Task: estimate the DFT (LDA) result for perovskite-phase SrTiO3 with Zr occupying 1 of the Ti sites in 4 formula units ((001) thin film at an equibiaxial strain of +1%, P1 phase, pseudocubic coordinates with a ≤ b, single-domain response at fixed strain and 0 K) (remark: the same calculation in r2SCAN+rVV10 missed its lab check; for one orientation of the dopants; the cell is polar, so this may be a frozen ferroelectric's response; omits the quantum motion that keeps real SrTiO3 non-polar).
Answer: lowest principal static permittivity 62.8, middle principal static permittivity 63.0 and highest principal static permittivity 76.6

Q: What does r2SCAN + SOC give for NbHg3F6 (P-31m, No. 162) (geometry optimized at the r²SCAN level) (remark: without dispersion, so weakly bound layers or chains may lie too far apart)?
A: The mean Fermi velocity is 16.1 ×10⁵ m/s.

Task: estimate the ωB97M-V//PBE0-D3(BJ) result for the gas-phase reaction SiCl3OCH(CH3)2 → CH3CHCH2 + SiCl3OH (remark: not checked against measurements).
Answer: reaction enthalpy at 298 K 69.2 kJ/mol

Q: What does r2SCAN+rVV10 give for the Ruddlesden-Popper form of Ca2HfO4 (Pbca (No. 61), (001) film strained biaxially by 0%) (remark: not checked against measurements)?
A: The strain energy relative to the stress-free cell is 9.0 meV per formula unit and the mean in-plane stress (positive if tensile) is 0.0 GPa.

Q: What does r2SCAN+rVV10//PBE0-D3(BJ) give for the gas-phase reaction MoO2(acac)2 → MoO2(CH3C(O)CHC(CH2)O) + Hacac (Hacac: acetylacetone (enol), acac: acetylacetonate) (remark: not checked against measurements)?
A: The reaction enthalpy at 298 K is 200.3 kJ/mol.

Q: What does ωB97M-V//ωB97X-D3(BJ) give for the formation of Rh(CH2CHCH2)(C2H5)I(CO)2 from Rh(CH2CHCH2)(CO)2 and CH3CH2I by gas-phase oxidative addition (remark: this method missed its lab check on transition metals' reaction enthalpies)?
A: The reaction enthalpy at 298 K is -20.4 kJ/mol, the Gibbs energy of reaction at 100 °C and 1 bar is 48.8 kJ/mol, the Gibbs energy of reaction at 200 °C and 1 bar is 67.6 kJ/mol, the Gibbs energy of reaction at 300 °C and 1 bar is 86.2 kJ/mol and the Gibbs energy of reaction at 400 °C and 1 bar is 104.7 kJ/mol.

Task: estimate the ωB97M-V//ωB97X-D3(BJ) result for the gas-phase release of a singly charged chlorine cation from CH2Cl2⁺ to form CH2Cl (remark: not checked against measurements).
Answer: dissociation energy at 0 K 5.38 eV

Task: estimate the DFT (r2SCAN) result for an O atom (bonded to 1 In and 3 Ga at 1.89 to 2.55 Å) in amorphous ternary oxide containing indium and gallium in a mole ratio of 1 to 2 (pristine structure from quench run 1) (remark: such values missed their lab check; a learned potential made the glass).
Answer: quadrupole coupling C_Q of ¹⁷O 1.77 MHz and field-gradient asymmetry η 0.79

Q: What does r2SCAN+rVV10 give for a single W adatom on Si-substituted Ru(0001) (Si in 1/4 of the top layer) (remark: this method missed its lab check on metal adatoms; the slab's magnetism may be an artefact; the added element's arrangement is assumed)?
A: The adsorption energy from the free atom (negative if bound) is -6.156 eV.

Task: estimate the DFT (r2SCAN) result for the Σ5 (001) twist grain boundary in C11b WSi2 (remark: a lower structure may exist).
Answer: shortest Si-Si distance 2.31 Å, shortest Si-W distance 2.39 Å and shortest W-W distance 2.96 Å

Task: estimate the ωB97M-V//ωB97X-D3(BJ) result for the gas-phase dissociative ionization e⁻ + Ni(O2CH)2 → Ni(O2CH)⁺ + O2CH + 2 e⁻ (remark: not checked against measurements; a ground state's spin is unsure).
Answer: thermochemical threshold energy at 0 K 12.51 eV

Q: What does hybrid DFT (HSE06) give for a regular Ga-O bond near the interface of Al2O3 on GaN(0001) (0.1 Å into the amorphous Al2O3 from interface 1, the Ga face, (0001), of GaN against Al2O3, total charge 0, reaction: Ga-O + H2 → Ga-H + H-O) (remark: one path at one site in one model; not checked against measurements)?
A: The forward barrier is 0.83 eV, the reverse barrier is 0.35 eV and the reaction energy (final less initial state) is 0.48 eV.

Q: What does LAK ΔSCF on r2SCAN geometries give for a Ta atom (bonded to 6 N at 2.16 to 2.37 Å; 4.4 Å into the electrode from the electrode's outer plane) in a stack of amorphous HfO2 between TaN(001) electrodes (remark: atoms' shifts narrowly missed their lab check; one small model of the interface)?
A: The difference of the Ta 4f binding energy from that of gaseous TaF5 (the solid's counted from the Fermi level, and the gas's from the vacuum level) is -11.70 eV and the core-level Ta 4f binding-energy shift (relative to the mean line inside the electrode) is -0.04 eV.

Task: estimate the r2SCAN + SOC result for InPdLu (P-62m, No. 189) (remark: not checked against measurements).
Answer: electron-phonon coupling constant λ 0.585, transport electron-phonon coupling constant λ_tr (along a) 0.558, transport electron-phonon coupling constant λ_tr (along c) 0.735 and logarithmic average phonon energy ω_log 8.96 meV

Q: What does DFT (r2SCAN) give for W_Mo at the (112) CTB in molybdenum (Im-3m, No. 229) (remark: not checked against measurements)?
A: The segregation energy (on the site nearest the fault plane, negative if bound) is 0.009 eV.

Task: estimate the B2GP-PLYP-D3(BJ)//ωB97X-D3(BJ) result for gaseous SeH(NEtMe) (name: (ethylmethylamido)hydridoselenium) (remark: not checked against measurements; the ion is at best metastable).
Answer: adiabatic ionization energy 7.55 eV

Task: estimate the r2SCAN+rVV10 result for isolated Sb adatom on an unsupported GaS monolayer (remark: such values missed their lab check).
Answer: transition level above valence band (+2/+1) -0.82 eV, transition level below conduction band (+2/+1) 3.62 eV, transition level relative to the vacuum level (+2/+1) -7.31 eV, transition level above valence band (+1/0) 1.09 eV, transition level below conduction band (+1/0) 1.72 eV and transition level relative to the vacuum level (+1/0) -5.41 eV

Task: estimate the CCSD(T)//ωB97X-D3(BJ) result for the gas-phase dissociative electron attachment e⁻ + ZrBr3 → ZrBr2 + Br⁻ (remark: not checked against measurements).
Answer: thermochemical threshold energy at 0 K 1.31 eV

Task: estimate the DFT (r2SCAN) result for RuAl(211), CsCl structure type, smooth bare surface ((1×1) surface cell).
Answer: relaxation of the top interlayer spacing (negative if it contracts) -11.6 %

Q: What does transition-state theory on optB88-vdW//r2SCAN+rVV10 give for the reaction Ru(tmm)(CO)3 → Ru(tmm)(CO)2* + CO (Ru(tmm)(CO)3 = tricarbonyl(trimethylenemethane)ruthenium) at a full inhibitor layer of bis(dimethylamino)dimethylsilane (bound by SiMe2(NMe2)2 + H* → SiC4H12N* + C2H7N; 3.1 per nm²) on amorphous Ta2O5 film surface with an areal OH density of 4.7/nm² (surface cell area 1.27 nm², p = 10 Pa) (remark: not checked against measurements; from a constrained structure, not a true saddle; one patch of a glass that a learned potential made; the slab has a lower form; with estimated vibrations)?
A: The log10 of the rate constant of the reaction from the adsorbed state in s⁻¹ (250 °C) is -29.2.

Q: What does DFT (r2SCAN) give for V_O–N complex near the a-SiO2/a-InGaZnO4 interface, model 2 (0.5 angstroms inside the SiO2 (amorphous) from interface 2) (remark: one site in one model; shallow levels aren't counted; includes a wider rearrangement of the stack)?
A: The stable charge with the Fermi level at the VBM of amorphous InGaZnO4 is 3 e and the stable charge with the Fermi level at the CBM of amorphous InGaZnO4 is -1 e.

Task: estimate the transition-state theory on rev-vdW-DF2//r2SCAN+rVV10 result for the reaction O-SiMe2(NMe2)* + N2O → O-SiMe(NMe2)(OMe)* + N2 (oxidant's insertion; following O-H* + SiMe2(NMe2)2 → O-SiMe2(NMe2)* + HNMe2; the grafted Si is bonded to one O of the surface) on hydroxylated (101) surface of α-cristobalite SiO2, 4.9 OH nm⁻², all single silanols (in-plane supercell area 1.63 nm²) (remark: not checked against measurements).
Answer: log10 of the rate constant of crossing the barrier in s⁻¹ (from the adsorbed state, 300 °C) -9.3 and log10 of the rate constant of crossing the barrier in s⁻¹ (from the adsorbed state, 400 °C) -6.1

Task: estimate the DFT (r2SCAN) result for InP (F-43m) at a substitutional Te doping level of 3.1×10²⁰ cm⁻³ (P-site dopant fraction x = 1.56%) (neutral dopant in a periodic supercell, lattice parameters fixed at undoped r2SCAN+rVV10 values, -43m site symmetry) (remark: not checked against measurements).
Answer: mean nearest-neighbor distance of Te 2.842 Å, displacement of Te from the lattice site 0.00 Å and mean nearest-neighbor distance of the replaced atom in the undoped host 2.549 Å

Q: What does PBE0-D3(BJ) on r2SCAN+rVV10 geometries give for the reaction Si-C + H2 → Si-H + H-C of one molecule with one Si-C bond in non-crystalline SiCN hydrogenated to 39 at.% H (cell formula Si36N22C28H54) (minimum from a search over such bonds) (remark: barely checked against measurements; the glass is a bond-switching model; probably about 0.2 eV too low, to judge by coupled cluster on molecules)?
A: The transition-state energy (relative to the free gas and the empty glass) is 1.72 eV.

Q: What does r2SCAN+rVV10 give for a surface Si atom (bonded to 3 Co and 3 Si, and to O of the adsorbate; 0.1 Å below the adsorbate-free surface's top heavy atom) beside reacted AlMe2(OiPr) (split into C4H10AlO (on Co and Si) and CH3 (on Si)) on uncovered (111) face of CoSi2 with a terminal silicon–cobalt–silicon trilayer (adsorbed at an areal density of 0.91/nm²) (remark: other products may be lower)?
A: The shortest bond length Si-Co is 2.26 Å, the longest bond length Si-Co is 2.28 Å, the shortest bond length Si-Si is 2.57 Å, the longest bond length Si-Si is 2.60 Å and the bond length Si-O (to the adsorbate) is 1.79 Å.

Q: What does LAK on r2SCAN geometries give for ZnO (P63mc) with Y on 2.78% of the Zn sites (1.2×10²¹ cm⁻³) (periodic array of neutral dopants, at the undoped r2SCAN lattice, no spin-orbit coupling) (remark: not checked against measurements)?
A: The band velocity relative to the undoped band's (corrected for the array's band folding, at the Fermi surface) is 1, the spectral weight kept by the unfolded band (at the Fermi surface) is 97 %, the share of the band on Y (at the Fermi surface) is 1.5 % and the share of the band on the replaced atom before doping (at the Fermi surface) is 1.2 %.

Task: estimate the DFT (r2SCAN) result for an O atom (bonded to 2 In, 1 Ga and 1 Zn; 3.86 Å from the defect) at interstitial H (charge +1; as a hydroxyl; nearest metals Ga at 2.3 Å, In at 2.6 Å, Ga at 2.6 Å, Zn at 2.7 Å and Ga at 2.9 Å) in a-InGaZnO4 (remark: not checked against measurements; a learned potential made the glass; without the cell's charged background, about 0.2 eV higher per unit of positive charge; with the core hole its sign may differ).
Answer: initial-state O 1s binding-energy shift (relative to its element's mean in the defect-free film) 0.05 eV and initial-state O 1s binding-energy shift (relative to the same atom without the defect) 0.14 eV

Task: estimate the harmonic transition-state theory on optB88-vdW//rev-vdW-DF2 result for *CH3O → *CH3 + *O on TaSi2(10-12) (Si-terminated) (remark: the same calculation in rev-vdW-DF2 missed its lab check on barriers; a structure isn't fully relaxed; the surface itself rearranges).
Answer: log10 of the forward rate constant in s⁻¹ (200 °C) 2.1, log10 of the forward rate constant in s⁻¹ (300 °C) 4.1 and log10 of the forward rate constant in s⁻¹ (400 °C) 5.6

Task: estimate the hybrid DFT (HSE06) result for interstitial hydrogen near the 4H-SiC(1-100)/SiO2 interface (2.0 Å into the 4H-SiC from interface 1, bonded to 1 C + 1 Si at charge +1, bonded to 1 C at charge -1) (remark: one site in one model; this method missed its lab check).
Answer: transition level above valence band of 4H-SiC (+1/-1) 1.73 eV, transition level below conduction band of 4H-SiC (+1/-1) 1.41 eV, transition level above valence band of amorphous SiO2 (+1/-1) 3.88 eV and transition level below conduction band of amorphous SiO2 (+1/-1) 3.59 eV

Task: estimate the r2SCAN+rVV10 result for a surface Si atom (bonded to H, Si and Ge, and to Si of the adsorbate; 0.1 Å above the adsorbate-free surface's top heavy atom) beside reacted SiCl2 (inserted into a surface Ge-Si bond) on Si0.5Ge0.5(100)-(2×1):H with one H per dimer atom (adsorbed at an areal density of 0.82/nm²) (remark: one random arrangement of the alloy; other products may be lower).
Answer: bond length Si-H 1.49 Å, bond length Si-Si 2.35 Å, bond length Si-Ge 2.39 Å and bond length Si-Si (to the adsorbate) 2.34 Å

Q: What does r2SCAN with a full core hole give for an O atom (neighbours In at 2.08 Å (which has 5 O), In at 2.16 Å (6 O), In at 2.17 Å (6 O), In at 2.50 Å (6 O)) in In-Ga-Zn oxide (amorphous, 4:1:1 metal atomic ratio) (quenched structure 2, no defects, broadening of 1 eV, energy axis shifted so the ZnO peak matches experiment) (remark: not checked against measurements; a learned potential made the glass)?
A: The peak cross-section of the O K-edge absorption (1st of 2 peaks) is 0.99 Mb and the peak cross-section of the O K-edge absorption (2nd of 2 peaks) is 0.76 Mb.

Task: estimate the r2SCAN+rVV10 result for the ligand transfer F* + Al(CH3)3 → CH3* + AlF(CH3)2, which hands CH3 to a top Al atom (originally bonded to 3 O and 3 F) on fluorinated α-Al2O3 (0001) surface with an F coverage of 15.3 nm⁻² (1.37 nm² slab cell) (remark: a surface atom is also pulled from its site; the product has a lower form).
Answer: length of the new C-Al bond in the product 1.91 Å